an isolated W atom adsorbed at the B-type ledge of Ir(111) (triangular microfacet geometry) was studied in transition-state theory on r2SCAN+rVV10 (remark: this method missed its lab check on barriers; the search for paths was incomplete; the adatom is metastable, as it's lower once it enters or rearranges the surface; a saddle lies slightly off the traced path), where its per-path rate constant for adatom hopping on the terrace at 25 °C equals 18 s⁻¹, its per-path rate constant for adatom hopping on the terrace at 100 °C equals 3300 s⁻¹, its per-path rate constant for adatom hopping on the terrace at 250 °C equals 1.2e+06 s⁻¹ and its per-path rate constant for adatom hopping on the terrace at 400 °C equals 3.2e+07 s⁻¹.